Simulation summary

## α-quartz SiO2(0001) with 9.7 geminal silanols per nm², etch step (*O)SiF3 + HCl(g) + H2O(g) → *OH + H2O(g) + SiClF3(g) (HCl breaking the last Si-O back bond, with H2O as the proton's relay; once the site has reacted with 1 HF), 1.44 nm² cell
HSE06-D3(BJ)//r²SCAN+rVV10 results
remark: not checked against measurements
reaction energy (from the separated reactants to the separated products): 0.68 eV
reaction energy (from the separated reactants to the separated products, at the best site found): 0.24 eV
reaction energy (from the separated reactants to the adsorbed products, before desorption): -0.65 eV

## gaseous AlH2(NCMe), name: (acetonitrile)dihydridoaluminium
ωB97M-V//ωB97X-D3(BJ) results
remark: not checked against measurements
adiabatic electron affinity: 0.71 eV

## gaseous GeCl2(NCMe), name: (acetonitrile)dichlorogermanium
CCSD(T)//ωB97X-D3(BJ) results
remark: not checked against measurements
vertical ionization energy: 9.33 eV
adiabatic ionization energy: 8.44 eV
adiabatic electron affinity (the anion is in loosely held pieces): 1.51 eV
anion vertical detachment energy (the anion is in loosely held pieces): 2.16 eV

## Ge–Si bond cleavage in GeH(GeH₃)₂-SiH₃ (a cluster model of SiGe) by OH⁻ in aqueous solution, explicit solvation by 3 extra waters, 1 molar etchant, direct channel, not via an adduct
B3LYP-D4/C-PCM results
remark: this method missed its lab check; ωB97M-V's barriers for Ge and SiGe are far above those from measured etch rates
Gibbs energy rise at 25 °C (between the two points that set ωB97M-V's barrier): 126.2 kJ/mol

## gaseous Co(SiCl3)(CO)4, name: tetracarbonyl(trichlorosilyl)cobalt
ωB97M-V//ωB97X-D3(BJ) results
change in the cation's energy on relaxing from the neutral's geometry: -0.88 eV
change in the anion's energy on relaxing from the neutral's geometry: -0.78 eV

## bare NiAl(110) surface, B atom (in B2H5; bonded to 3 H and B, and to 2 Ni and Al of the surface) of reacted B2H6 (split into B2H5 (on Al and Ni) and H (on Ni)), surface concentration Γ = 1.08 nm⁻²
r²SCAN ΔSCF on r²SCAN+rVV10 geometries results
remark: its lab check passed, but had no case like this; other products may be lower
core-level B 1s binding energy (from the Fermi level, calibrated to one measured line): 189.12 eV

## surface reaction Si₂H₆_ads → SiH₃SiH₂_ads + H_ads on Ru(0001) with 11.8 × 10¹⁴ cm⁻² of preadsorbed O, in-plane cell area 1.02 nm²
harmonic transition-state theory on rev-vdW-DF2 results
remark: this method missed its lab check on clean surfaces' barriers; any barrier to entering the layer is left out
log10 of the reaction probability per collision from the gas (300 °C, if the layer doesn't block it): -0.1

## Al3Sc (Pm-3m), free-standing 0.72 nm thick (110) film, 5 atomic layers, both faces Al-terminated, with 4.2 O atoms/nm² adsorbed in an ordered layer on the top face
r2SCAN meta-GGA results
density of states at the Fermi level (per atom of the conductor): 0.298 states/(eV atom)